Simulation summary

Calculations on the gas-phase dissociative electron attachment e⁻ + nBu → CH3CH2CH2CH⁻ + H (parent molecule: butyl radical) with PBE0-D3(BJ)//ωB97X-D3(BJ) (remark: not checked against measurements) yield a thermochemical threshold E$_{th}$(0 K) of 4.05 eV.
Calculations on an O atom (neighbours Ga at 1.88 Å (which has 4 O), Ga at 1.88 Å (5 O), In at 2.07 Å (5 O); 3.93 Å from the defect) at an O vacancy (charge 0; the missing O was bonded to 2 In, 1 Ga and 1 Zn; nearest metals Zn at 1.5 Å, In at 1.9 Å, Ga at 2.1 Å, In at 3.0 Å and Ga at 3.6 Å) in amorphous InGaZnO4 (cooled at 3 K/ps) with HSE06 ΔSCF on r2SCAN geometries (remark: not checked against measurements; a learned potential made the glass; includes a lasting rearrangement of the glass) yield an O 1s core-level shift (CLS) from the mean O binding energy in the pristine film of 0.25 eV.
With r2SCAN, we obtain for Al solute at the fcc Rh Σ3 (112)[1$\bar{1}$0] STGB (solute coverage 1.41 atoms/nm²) (remark: this method missed its lab check) an energy change on moving the solute from its most stable bulk Rh site to the most stable segregation site (negative if bound) of -0.09 eV.
With PBEsol (partly with r2SCAN force constants) + T-matrix and Boltzmann transport, we obtain for substitutional Rh (Rh$_\text{Ge}$) in Ge (defect charge -1, concentration 1e20 cm⁻³, carrier-phonon scattering not included) (remark: the same calculation in r2SCAN missed its lab check on dopants that give free carriers; rough, as its electronic state depends on the k-points; the host's gap nearly or wholly closes in this functional; the force constants are rough; sensitive to a small gap between the defect's levels) a mean inverse phonon lifetime at 0.5 THz from defect-induced force-constant changes alone of 5.4 ns⁻¹, a mean inverse phonon lifetime at 1 THz from defect-induced force-constant changes alone of 110 ns⁻¹, a mean inverse phonon lifetime at 1.5 THz from defect-induced force-constant changes alone of 29 ns⁻¹, a mean inverse phonon lifetime at 2 THz from defect-induced force-constant changes alone of 63 ns⁻¹, a mean inverse phonon lifetime at 3 THz from defect-induced force-constant changes alone of 63 ns⁻¹ and a mean inverse phonon lifetime at 4 THz from defect-induced force-constant changes alone of 9.8 ns⁻¹.
Calculations on the gas-phase dissociative ionization e⁻ + n-C3F7 → C2F5⁺ + CF2 + 2 e⁻ (parent molecule: heptafluoropropyl radical) with PBE0-D3(BJ)//ωB97X-D3(BJ) (remark: not checked against measurements) yield a thermochemical threshold E$_{th}$(0 K) of 11.72 eV.
With r2SCAN+rVV10//rev-vdW-DF2, we obtain for SiH$_3$Cl* → SiH$_3$* + Cl* on the Si-terminated NbSi$_2$(10$\bar{1}$2) surface (remark: the same calculation in rev-vdW-DF2 missed its lab check) an activation barrier relative to the adsorbed reactant of 0.23 eV and a TS energy vs. gas-phase reactant of -0.80 eV.
With scalar-relativistic r2SCAN, we obtain for an isolated pair of neutral Zn and Pd atoms (lowest electronic state found, positive if the Pd end is positive) a dipole moment at R = 0.7 Å of -0.10 D, a dipole moment at R = 0.8 Å of -0.06 D, a dipole moment at R = 0.9 Å of -0.24 D, a dipole moment at R = 1 Å of -0.41 D, a dipole moment at R = 1.1 Å of -0.25 D and a dipole moment at R = 1.2 Å of 0.34 D.
Calculations on an isolated neutral V–Ru atom pair (lowest potential curve found, separated-atom asymptote set to zero) with scalar-relativistic CCSD(T) (remark: not checked against measurements) yield an interaction potential at an internuclear distance of 0.3 Å of 6844.0 eV, an interaction potential at an internuclear distance of 0.35 Å of 4572.2 eV, an interaction potential at an internuclear distance of 0.4 Å of 3188.5 eV, an interaction potential at an internuclear distance of 0.45 Å of 2291.0 eV, an interaction potential at an internuclear distance of 0.5 Å of 1682.4 eV and an interaction potential at an internuclear distance of 0.6 Å of 955.3 eV.